DFT results

formula  symmetry  system  theory  computed bandgap energy [eV]
Ca-Hf-Ir-Al compound CaHfIrAl  F$\bar{4}$3m, no. 216  -  HSE03  1.5
barium palladium hydride (BaPdH$_2$)  R$\bar{3}$m, no. 166  -  M06-2X  3.4
V$_4$N$_2$AsSb  P$\bar{6}$m2, no. 187  keeping the Ti$_4$N$_2$AsSb lattice  HSE03  0.0
calcium scandium zirconium oxide (CaSc$_2$ZrO$_6$)  R3, no. 146  +3.6% [11$\bar{2}$0]/[0001] shear strain  r2SCAN0  7.2
PtSBr2  P21/m  -2% biaxial strain in the (100) plane  rVV10  1.1
SnSi3  P-4m2  at 1 GPa  HSE12  0.9
Ta-Au compound TaAu  P4/mmm, no. 123  keeping the TaPt lattice  HSE12  0.0
Ta2NbSnS8  Pmm2  -  LDA  0.0
SnGeS$_2$  Pm, no. 6  -  rVV10  0.2
barium ruthenium oxide (BaRu$_2$O$_6$)  P$\bar{3}$1m, no. 162  -  HSE06  0.0
GeSi$_3$  P3m1, no. 156  -2.4% (0001) biaxial strain  HSE06  0.9
Ga$_2$Al$_4$P$_3$Sb$_3$  P$\bar{4}$m2, no. 115  -  M06-2X  3.3